GaAu8Y2 [Immm] / DFT-r2SCAN / 4p orbital population per Ga atom (occupied states) 2.5 / band center ε_4p − EF of occupied Ga states -4.15 eV
Pd5ScLaSi2 [P4/mmm] / DFT-r2SCAN / 4d orbital population per Pd atom (occupied states) 9.3 / band center ε_4d − EF of occupied Pd states -3.56 eV / 3p orbital population per Si atom (occupied states) 3.0 / band center ε_3p − EF of occupied Si states -3.85 eV
V3Si2 [P4/mbm] / DFT-r2SCAN / 3d orbital population per V atom (occupied states) 4.1 / band center ε_3d − EF of occupied V states -2.11 eV / 3p orbital population per Si atom (occupied states) 3.0 / band center ε_3p − EF of occupied Si states -4.25 eV
Zn7Ag5 [C2/m] / DFT-r2SCAN / 4d orbital population per Ag atom (occupied states) 9.9 / band center ε_4d − EF of occupied Ag states -5.37 eV / 3d orbital population per Zn atom (occupied states) 10 / band center ε_3d − EF of occupied Zn states -7.81 eV
NH4MnAs3S6 [R3] / DFT-r2SCAN / 2p orbital population per N atom (occupied states) 4.2 / occupied N 2p band centre relative to the VBM -9.36 eV / 1s orbital population per H atom (occupied states) 0.5 / occupied H 1s band centre relative to the VBM -9.37 eV / 3d orbital population per Mn atom (occupied states) 5.3 / occupied Mn 3d band centre relative to the VBM -2.49 eV
CsLuB4H16 [I4_1/a] / DFT-r2SCAN / 5p orbital population per Cs atom (occupied states) 6.0 / occupied Cs 5p band centre relative to the VBM -5.66 eV / 5d orbital population per Lu atom (occupied states) 1.8 / occupied Lu 5d band centre relative to the VBM -2.11 eV / 4f orbital population per Lu atom (occupied states) 14 / occupied Lu 4f band centre relative to the VBM -1.84 eV
Ag2SrBaAs2 [P-3m1] / r2SCAN+rVV10 / 5p orbital population per Ba atom (occupied states) 6.0 / occupied Ba 5p band centre relative to the VBM -13.97 eV / 4d orbital population per Ag atom (occupied states) 9.9 / occupied Ag 4d band centre relative to the VBM -5.32 eV / 4s orbital population per As atom (occupied states) 1.8 / occupied As 4s band centre relative to the VBM -10.95 eV
Al2Pd4ScY [P-6m2] / DFT-r2SCAN / 4d orbital population per Y atom (occupied states) 1.9 / band center ε_4d − EF of occupied Y states -2.49 eV / 3d orbital population per Sc atom (occupied states) 1.7 / band center ε_3d − EF of occupied Sc states -2.28 eV / 4d orbital population per Pd atom (occupied states) 9.3 / band center ε_4d − EF of occupied Pd states -3.58 eV
Sc2Nb3Ge4 [Pnma] / DFT-r2SCAN / 3d orbital population per Sc atom (occupied states) 1.9 / band center ε_3d − EF of occupied Sc states -1.88 eV / 4d orbital population per Nb atom (occupied states) 4.4 / band center ε_4d − EF of occupied Nb states -2.18 eV / 4s orbital population per Ge atom (occupied states) 1.3 / band center ε_4s − EF of occupied Ge states -9.12 eV
Ag2Pd3Sb2 [R-3m] / DFT-r2SCAN / 5p orbital population per Sb atom (occupied states) 3.4 / band center ε_5p − EF of occupied Sb states -4.10 eV
VLiK2Se4 [Fddd] / r2SCAN+rVV10 / 3p orbital population per K atom (occupied states) 6.0 / occupied K 3p band centre relative to the VBM -13.38 eV / 3d orbital population per V atom (occupied states) 3.8 / occupied V 3d band centre relative to the VBM -2.18 eV / 4p orbital population per Se atom (occupied states) 4.8 / occupied Se 4p band centre relative to the VBM -1.82 eV
Ni2GaO2(BO3) [Pbam] / r2SCAN+U / 3d orbital population per Ni atom (occupied states) 8.2 / occupied Ni 3d band centre relative to the VBM -2.72 eV / 4s orbital population per Ga atom (occupied states) 0.5 / occupied Ga 4s band centre relative to the VBM -6.43 eV / 4p orbital population per Ga atom (occupied states) 0.7 / occupied Ga 4p band centre relative to the VBM -4.77 eV
Mg3Pt4Ga4 [Immm] / DFT-r2SCAN / 5d orbital population per Pt atom (occupied states) 9.2 / band center ε_5d − EF of occupied Pt states -3.66 eV / 4s orbital population per Ga atom (occupied states) 1.2 / band center ε_4s − EF of occupied Ga states -6.63 eV / 4p orbital population per Ga atom (occupied states) 2.3 / band center ε_4p − EF of occupied Ga states -3.92 eV
Ga4LaNaS8 [Fddd] / DFT-r2SCAN / 5d orbital population per La atom (occupied states) 1.6 / 4f orbital population per La atom (occupied states) 0.2 / occupied La 4f band centre relative to the VBM -1.30 eV / 4s orbital population per Ga atom (occupied states) 0.9 / occupied Ga 4s band centre relative to the VBM -7.07 eV / 4p orbital population per Ga atom (occupied states) 1.7
CsScS2O8 [P-3m1] / DFT-r2SCAN / 5p orbital population per Cs atom (occupied states) 6.0 / occupied Cs 5p band centre relative to the VBM -5.31 eV / 3d orbital population per Sc atom (occupied states) 1.2 / occupied Sc 3d band centre relative to the VBM -4.07 eV / 3p orbital population per S atom (occupied states) 1.2 / occupied S 3p band centre relative to the VBM -6.04 eV
potassium pentaselenide [P2_12_12_1] / r2SCAN+rVV10 / 3p orbital population per K atom (occupied states) 6.0 / occupied K 3p band centre relative to the VBM -13.61 eV / 4p orbital population per Se atom (occupied states) 4.4 / occupied Se 4p band centre relative to the VBM -2.67 eV
Ca2CrO4(IO3)2·H2O [P21/c] / DFT-r2SCAN / 2p orbital population per O atom (occupied states) 4.9 / occupied O 2p band centre relative to the VBM -1.98 eV
Cu3LaSe3 [R-3] / DFT-r2SCAN / 5d orbital population per La atom (occupied states) 2.0 / 4f orbital population per La atom (occupied states) 0.2 / occupied La 4f band centre relative to the VBM -1.73 eV / 3d orbital population per Cu atom (occupied states) 9.8 / occupied Cu 3d band centre relative to the VBM -2.17 eV / 4p orbital population per Se atom (occupied states) 4.8
UCa2K3O6 [C2/m] / r2SCAN+U / 2p orbital population per O atom (occupied states) 5.0 / occupied O 2p band centre relative to the VBM -2.63 eV
Zr4NiPd [P4/mcc] / DFT-r2SCAN / 4d orbital population per Zr atom (occupied states) 3.1 / band center ε_4d − EF of occupied Zr states -1.52 eV / 3d orbital population per Ni atom (occupied states) 8.8 / band center ε_3d − EF of occupied Ni states -2.42 eV / 4d orbital population per Pd atom (occupied states) 9.2 / band center ε_4d − EF of occupied Pd states -4.00 eV
ZrRhPdPt [Pmmm] / DFT-r2SCAN / 4d orbital population per Zr atom (occupied states) 2.9 / band center ε_4d − EF of occupied Zr states -3.13 eV / 4d orbital population per Rh atom (occupied states) 8.3 / band center ε_4d − EF of occupied Rh states -2.31 eV / 4d orbital population per Pd atom (occupied states) 9.2 / band center ε_4d − EF of occupied Pd states -3.31 eV
Ga2Zn8Ag3 [R-3m] / DFT-r2SCAN / 4p orbital population per Ga atom (occupied states) 2.8 / band center ε_4p − EF of occupied Ga states -3.86 eV
Zn3Er [Pnma] / DFT-r2SCAN / 5d orbital population per Er atom (occupied states) 2.9 / band center ε_5d − EF of occupied Er states -2.11 eV / 3d orbital population per Zn atom (occupied states) 9.9 / band center ε_3d − EF of occupied Zn states -7.36 eV
Bi13O20 [I23] / DFT-r2SCAN / 6s orbital population per Bi atom (occupied states) 1.7 / occupied Bi 6s band centre relative to the VBM -8.85 eV / 6p orbital population per Bi atom (occupied states) 1.4 / occupied Bi 6p band centre relative to the VBM -4.06 eV / 2p orbital population per O atom (occupied states) 5.0 / occupied O 2p band centre relative to the VBM -3.04 eV